Computed values

| compound | symmetry | system | theory | calculated smallest direct gap [eV] | lab value |
|---|---|---|---|---|---|
| SrLaF5 | P4/mmm | - | r²SCAN | 6.152 | - |
| Ba2SrCl6 | P-62m | using the Ba2SrBr6 cell parameters | HSE | 5.651 | - |
| LiO2Br | P42/ncm | -2.4% biaxial strain parallel to (001) | DD-RSH-CAM | 4.890 | - |
| La2InGaC2O2 | P3m1 | - | DD-r2SCANH | 2.312 | - |
| Cd2SeTe | P-4m2 | +3% axial strain in the [100] direction | r2SCAN+SOC | 0.686 | - |
| Pb7SnS6Se2 | C2/m | -1% biaxial strain parallel to (100) | GW (G0W0@r2SCAN) | 0.463 | - |
| carbon diselenide (CSe2) | P42/mnm | under 2 GPa pressure | HSE06+D3 | 2.582 | - |
| Ba2GaNbO6 | Fm-3m | - | r²SCAN | 3.780 | - |
| PbSb2O6 | P-31m | - | r2SCAN0 | 4.797 | - |
| chalcopyrite zinc tin diphosphide | - | +1% biaxial strain parallel to (110) | LAK | 1.607 | ZnSnP2 (chalcopyrite, I-42d): band gap 1.45 eV (300 K, direct, undoped) |
| RbLaS2 | R-3m | on the lattice of RbLaSe2 | M11 | 8.350 | - |
| Ag2CuSbS4 | I-42m | - | HSE | 0.717 | - |